Simulation summary

wurtzite zinc(II) selenide | PBEsol | Γ-point frequency of the computational cell's topmost phonon branch 213.5 cm-1
In₃Ga₂AlN₆ [Pmm2] | PET-OMat-S (machine-learned potential) (remark: without LO-TO splitting) | highest Γ-point phonon frequency 660 cm-1
PdNi₂Al [P4/mmm], pressurized to 7.5 GPa | r²SCAN | mean density of states in a window of roughly ±0.2 eV centred on EF 0.587 states/eV per atom | mean magnitude of the group velocity on the Fermi surface 3.350 10⁵ m/s | degree of spin polarisation around EF -64.58 % | largest local magnetic moment (spin contribution) 0.431 Bohr magnetons
Ag₂ZnSe₄ [I4₁/a] | r²SCAN | calculated bandgap energy 0.00 eV